r2SCAN+rVV10 run on ordered CdSb₀.₅As₀.₅ [#19] finished: magnetic moment = 0.0 μB/atom
r2SCAN+rVV10, from the optical spectrum run on InSn₄Sb₅ [#160] finished: plasma energy of the free electrons = 5.09 eV